crystal & symmetry & system & theory & remark & result \\
\hline
HfMoS5 & I4mm, tetragonal & at 3 GPa & DFT-PBE & - & density of states N(E) averaged over approximately EF ± 0.2 eV 0.510 states/eV per atom \\
Ti2AuCuSi4 & P-4m2, tetragonal & at 10 GPa & DFT-PBE & - & density of states N(E) averaged over approximately EF ± 0.2 eV 0.440 states/eV per atom \\
KCd4As3 & R-3m, rhombohedral & - & DFT-r2SCAN & - & density of states N(E) averaged over approximately EF ± 0.2 eV 0.029 states/eV per atom \\
Pb2SbNbTe6 & P-3m1, trigonal & - & DFT-r2SCAN & - & density of states N(E) averaged over approximately EF ± 0.2 eV 0.541 states/eV per atom \\
CrMoN2 & P-3m1, trigonal & -2.25% biaxial strain in the (11-20) plane & RPBE & doubtful & density of states N(E) averaged over approximately EF ± 0.2 eV 0.672 states/eV per atom; mean carrier speed at the Fermi energy 4.302 10⁵ m/s \\
AgCuAl & P3m1 & -1.2% uniaxial strain along [0001] & DFT-PBE & - & density of states N(E) averaged over approximately EF ± 0.2 eV 0.305 states/eV per atom; mean carrier speed at the Fermi energy 9.146 10⁵ m/s \\
HfNbW2Mo2 & Imm2, orthorhombic & on the lattice of HfZrW2Mo2 & DFT (LDA) & - & density of states N(E) averaged over approximately EF ± 0.2 eV 0.582 states/eV per atom \\
PtSiCSn & P3m1, trigonal & -0.75% biaxial strain in the (0001) plane & rev-vdW-DF2 & - & density of states N(E) averaged over approximately EF ± 0.2 eV 0.282 states/eV per atom; strain energy per atom 1.132 meV atom⁻¹; average in-plane stress (tensile positive) -1.457 GPa \\